Calculations on a neutral Be atom on Ga's site in clean (111)A surface of GaAs with 2×2 reconstruction (1.66 nm² supercell) with r2SCAN+rVV10 (remark: a carrier lies partly on the slab's underside) yield a Bader charge of Be in the top atomic layer of 1.56 e, a third-layer Be Bader charge of 1.57 e and a net Bader charge of the beryllium atom in the fifth atomic layer of 1.58 e. With r2SCAN+rVV10, we obtain for adjacent substitutional cobalt (on the tungsten site) and oxygen (on the selenium site) in free-standing monolayer 2H-WSe$_2$ a thermodynamically stable charge state with the Fermi level at mid-gap of 0.00 e.